First-principles data

Task: estimate the transition-state theory on r2SCAN+rVV10 result for tricarbonyl(trimethylenemethane)ruthenium adsorbed on a full inhibitor layer of butylphosphonic acid (bound by BuPO3H2 → PC4H10O3* + H*; 2.8 per nm²), less one molecule per cell, on OH-covered wurtzite CoO(0001) (5.7 bridging OH/nm²) as a model for the native oxide on Co (1.40 nm² supercell, gas pressure 10 Pa) (remark: not checked against measurements; with estimated vibrations).
Answer: common logarithm of the fraction of sites occupied by the intact molecule at equilibrium at 250 °C, disregarding reactions -5.1

Task: estimate the transition-state theory on r2SCAN+rVV10 result for dicarbonyl(cyclopentadienyl)(ethyl)ruthenium adsorbed on a full inhibitor layer of butanethiol (bound by BuSH → C4H9S* + ½ H2; 5.6 per nm²) on bare TiN(100) (1.78 nm² cell, gas at 10 Pa) (remark: not checked against measurements; its electronic state is in doubt; the reference layer relaxed to a lower form; with estimated vibrations).
Answer: common logarithm of the fraction of sites occupied by the intact molecule at equilibrium at 250 °C, disregarding reactions -11.2

Q: What does transition-state theory on optB88-vdW//r2SCAN+rVV10 give for MoO2Cl2 adsorbed on a full inhibitor layer of acetic acid (bound by AcOH + OH* → C2H3O2* + H2O; 4.1 per nm²), less one molecule per cell, on OH-terminated a-MoO3 (4.1 OH/nm²) as a model for molybdenum native oxide (1.46 nm² supercell, gas pressure 10 Pa) (remark: not checked against measurements; a structure isn't fully relaxed; one patch of a glass that a learned potential made; the reference layer relaxed to a lower form; with estimated vibrations)?
A: The common logarithm of the fraction of sites occupied by the intact molecule at equilibrium at 400 °C, disregarding reactions is -9.1.

Q: What does transition-state theory on HSE06-D3(BJ)//r2SCAN+rVV10 give for bis(ethylcyclopentadienyl)ruthenium adsorbed on adsorbate-free amorphous HfO2 (1.19 nm² supercell, gas pressure 10 Pa) (remark: not checked against measurements; crowded by its periodic images; one patch of a glass that a learned potential made)?
A: The common logarithm of the fraction of sites occupied by the intact molecule at equilibrium at 250 °C, disregarding reactions is 0.0.

Q: What does transition-state theory on rev-vdW-DF2//r2SCAN+rVV10 give for MoCl5 adsorbed on a full inhibitor layer of butanethiol (bound by BuSH + NH2* → C4H9S* + NH3; 3.4 per nm²), less one molecule per cell, on Si(100)-(2×1), with one NH2 and one H on each dimer, and every NH2 on the same side of the row (1.18 nm² cell, gas at 10 Pa) (remark: not checked against measurements; with estimated vibrations)?
A: The common logarithm of the fraction of sites occupied by the intact molecule at equilibrium at 400 °C, disregarding reactions is -6.1.

Task: estimate the transition-state theory on ωB97M-V//r2SCAN+rVV10 result for tricarbonyl(2,3-dimethylbutadiene)ruthenium adsorbed on β-Si3N4(0001) covered with Cl (6.0 nm⁻²) and NH (6.0 nm⁻²) (1.50 nm² supercell, gas pressure 10 Pa) (remark: not checked against measurements).
Answer: common logarithm of the fraction of sites occupied by the intact molecule at equilibrium at 250 °C, disregarding reactions -9.6

Q: What does transition-state theory on r2SCAN+rVV10 give for bis(ethylcyclopentadienyl)ruthenium adsorbed on a full inhibitor layer of aniline (bound by aniline → C6H6N* + ½ H2; 3.3 per nm²), less one molecule per cell, on bare (10-10) face of ruthenium (0.92 nm² supercell, gas pressure 10 Pa) (remark: not checked against measurements; crowded by its periodic images; r2SCAN+rVV10's magnetism here may be an artefact; with estimated vibrations)?
A: The common logarithm of the fraction of sites occupied by the intact molecule at equilibrium at 250 °C, disregarding reactions is -2.0.

Q: What does transition-state theory on rev-vdW-DF2//r2SCAN+rVV10 give for tetrakis(dimethylamido)zirconium adsorbed on a full inhibitor layer of aniline (bound by aniline → C6H6N* + ½ H2; 2.7 per nm²), less one molecule per cell, on bare (110) face of tungsten (1.48 nm² supercell, gas pressure 10 Pa) (remark: not checked against measurements; its electronic state is in doubt; with estimated vibrations)?
A: The common logarithm of the fraction of sites occupied by the intact molecule at equilibrium at 250 °C, disregarding reactions is -7.7.

Q: What does transition-state theory on rev-vdW-DF2//r2SCAN+rVV10 give for MoO2Cl2 adsorbed on a full inhibitor layer of butanethiol (bound by BuSH → C4H9S* + ½ H2; 5.6 per nm²) on bare Cu(110) (1.08 nm² cell, gas at 10 Pa) (remark: not checked against measurements; with estimated vibrations)?
A: The common logarithm of the fraction of sites occupied by the intact molecule at equilibrium at 400 °C, disregarding reactions is -10.5.

Q: What does transition-state theory on ωB97M-V//r2SCAN+rVV10 give for methoxo(methyl)bis(methylcyclopentadienyl)hafnium adsorbed on amorphous SiO2 dried to 1.4 free OH per nm², with strained Si atoms exposed (1.45 nm² supercell, gas pressure 10 Pa) (remark: not checked against measurements; one patch of a glass that a learned potential made; the slab has a lower form)?
A: The common logarithm of the fraction of sites occupied by the intact molecule at equilibrium at 250 °C, disregarding reactions is 0.0.

Q: What does transition-state theory on r2SCAN+rVV10 give for tricarbonyl(trimethylenemethane)ruthenium adsorbed on a full inhibitor layer of aniline (bound by aniline → C6H6N* + H*; 2.7 per nm²), less one molecule per cell, on adsorbate-free amorphous Al2O3 (1.11 nm² supercell, gas pressure 10 Pa) (remark: not checked against measurements; one patch of a glass that a learned potential made; with estimated vibrations)?
A: The common logarithm of the fraction of sites occupied by the intact molecule at equilibrium at 250 °C, disregarding reactions is -5.0.

Q: What does transition-state theory on optB88-vdW//r2SCAN+rVV10 give for tricarbonyl(trimethylenemethane)ruthenium adsorbed on 2×1-reconstructed Ge(100) with both atoms of each dimer terminated by one H apiece (1.28 nm² supercell, gas pressure 10 Pa) (remark: not checked against measurements)?
A: The common logarithm of the fraction of sites occupied by the intact molecule at equilibrium at 250 °C, disregarding reactions is -8.7.

Task: estimate the transition-state theory on optB88-vdW//r2SCAN+rVV10 result for H2 adsorbed on amorphous Ta2O5 with 4.7 OH per nm², carrying the product of Ru(PhEt)(Et-chd) → RuC8H12* + C8H10* (and then C8H10 leaves to the gas) (1.27 nm² supercell, gas pressure 10 Pa) (remark: not checked against measurements; includes a rearrangement of the surface; one patch of a glass that a learned potential made; the precursor's own reaction is doubtful; the slab has a lower form).
Answer: common logarithm of the fraction of sites occupied by the intact molecule at equilibrium at 250 °C, disregarding reactions -9.7

Q: What does transition-state theory on HSE06-D3(BJ)//r2SCAN+rVV10 give for MoCl5 adsorbed on 4H-SiC(0001), with one H on each top Si atom (0.98 nm² cell, gas at 10 Pa) (remark: not checked against measurements; on the hexagonally stacked one of this polytype's two terraces)?
A: The common logarithm of the fraction of sites occupied by the intact molecule at equilibrium at 250 °C, disregarding reactions is -8.0.

Q: What does transition-state theory on rev-vdW-DF2//r2SCAN+rVV10 give for H2 adsorbed on Cu2O(100) with 5.6 bridging OH per nm² (a model of copper's native oxide), carrying the product of O-H* + Ru(dmpd)2 → O-Ru(dmpd)* + Hdmpd (1.43 nm² supercell, gas pressure 10 Pa) (remark: not checked against measurements; a bond of the adsorbed molecule is much longer than in the gas; the precursor's own reaction is doubtful; the reference surface relaxed to a lower form)?
A: The common logarithm of the fraction of sites occupied by the intact molecule at equilibrium at 250 °C, disregarding reactions is -10.3.

Q: What does transition-state theory on rev-vdW-DF2//r2SCAN+rVV10 give for AlCl3 adsorbed on bare (110) face of molybdenum (1.12 nm² supercell, gas pressure 10 Pa) (remark: this method missed its lab check on desorption)?
A: The common logarithm of the fraction of sites occupied by the intact molecule at equilibrium at 250 °C, disregarding reactions is 0.0.

Task: estimate the transition-state theory on rev-vdW-DF2//r2SCAN+rVV10 result for bis(ethylcyclopentadienyl)ruthenium adsorbed on a full inhibitor layer of pyridine (bound by pyridine → pyridine*; 1.9 per nm²) on native-oxide model for ruthenium consisting of a disordered RuO2 layer on Ru(0001) with 3.8 OH per square nanometre (1.57 nm² supercell, gas pressure 10 Pa) (remark: not checked against measurements; its electronic state is in doubt; one patch of a glass that a learned potential made; the reference layer relaxed to a lower form; with estimated vibrations).
Answer: common logarithm of the fraction of sites occupied by the intact molecule at equilibrium at 250 °C, disregarding reactions -6.1

Q: What does transition-state theory on r2SCAN+rVV10 give for dichlorobis(cyclopentadienyl)hafnium adsorbed on bare (0001) face of cobalt (0.84 nm² supercell, gas pressure 10 Pa) (remark: crowded by its periodic images; the adsorbed molecule has a nearly broken bond)?
A: The common logarithm of the fraction of sites occupied by the intact molecule at equilibrium at 250 °C, disregarding reactions is 0.0.

Q: What does transition-state theory on optB88-vdW//r2SCAN+rVV10 give for MoO2Cl2 adsorbed on a full inhibitor layer of aniline (bound by aniline + OH* → C6H6N* + H2O; 4.9 per nm²), less one molecule per cell, on hydroxylated (0001) surface of wurtzite ZnO with 5.6 bridging OH groups per nm² (1.44 nm² supercell, gas pressure 10 Pa) (remark: not checked against measurements; the polar slab has an unscreened field; with estimated vibrations)?
A: The common logarithm of the fraction of sites occupied by the intact molecule at equilibrium at 400 °C, disregarding reactions is -10.8.

Q: What does transition-state theory on rev-vdW-DF2//r2SCAN+rVV10 give for MoO2Cl2 adsorbed on hydroxylated hexagonal La2O3(0001), with 10.0 OH per nm² (1.20 nm² cell, gas at 10 Pa) (remark: not checked against measurements; includes a surface proton's move; the slab has a lower form; the surface has many forms, and lower ones may exist)?
A: The common logarithm of the fraction of sites occupied by the intact molecule at equilibrium at 250 °C, disregarding reactions is 0.0.

Q: What does transition-state theory on rev-vdW-DF2//r2SCAN+rVV10 give for MoCl5 adsorbed on a full inhibitor layer of aniline (bound by aniline → C6H6N* + H*; 3.6 per nm²), less one molecule per cell, on bare CoSi2(111), ending in a Si-Co-Si trilayer (1.10 nm² cell, gas at 10 Pa) (remark: not checked against measurements; with estimated vibrations)?
A: The common logarithm of the fraction of sites occupied by the intact molecule at equilibrium at 400 °C, disregarding reactions is -2.0.

Task: estimate the transition-state theory on optB88-vdW//r2SCAN+rVV10 result for bis(ethylcyclopentadienyl)ruthenium adsorbed on a full inhibitor layer of aniline (bound by aniline + OH* → C6H6N* + H2O; 4.3 per nm²) on amorphous InGaZnO4 with 6.9 OH per nm² (1.16 nm² cell, gas at 10 Pa) (remark: not checked against measurements; one patch of a glass that a learned potential made; the slab has a lower form; with estimated vibrations).
Answer: common logarithm of the fraction of sites occupied by the intact molecule at equilibrium at 250 °C, disregarding reactions -5.4

Task: estimate the transition-state theory on r2SCAN+rVV10 result for H2 adsorbed on amorphous TiO2 with an OH density of 4.1 nm⁻² and an adsorbed O-Mo(CO)3(cht·H)* left by O-H* + Mo(cht)(CO)3 (1.46 nm² supercell, gas pressure 10 Pa) (remark: not checked against measurements; one patch of a glass that a learned potential made).
Answer: common logarithm of the fraction of sites occupied by the intact molecule at equilibrium at 250 °C, disregarding reactions -8.6

Q: What does transition-state theory on optB88-vdW//r2SCAN+rVV10 give for H2O adsorbed on a full inhibitor layer of pyridine (bound by pyridine → C5H4N* + H*; 3.8 per nm²) on bare C54-TiSi2(001) slab (1.57 nm² supercell, gas pressure 10 Pa) (remark: r2SCAN+rVV10 missed its lab check on layers' densities and losses; the slab has a lower form)?
A: The common logarithm of the fraction of sites occupied by the intact molecule at equilibrium at 250 °C, disregarding reactions is -8.7.